Computed values

formula, space group, case, method, remark, result
monoclinic Ge₃SSeTe, "Cm, No. 8", "(010)-oriented surface, 10.0 Å thick film", DFT (r2SCAN), -, calculated electronic band gap 0.86 eV
hexagonal MoSe₄Ti, "P6̄m2, No. 187", -, GFN1-xTB (tight binding), doubtful: it relaxed to a cell whose proportions differ from the given one's by over 8%, average DOS within approximately ±0.4 eV of the Fermi level 0.572 states/eV per atom
Sc2Ni2In, P4/mbm, "(100) surface, 10.6 Å film", DFT-PBE, doubtful, average DOS within approximately ±0.2 eV of the Fermi level 0.645 states/eV per atom
MgAs2O6, P42/mnm, "(100) surface, 8.9 Å film", DFT (r2SCAN), -, EA 6.39 eV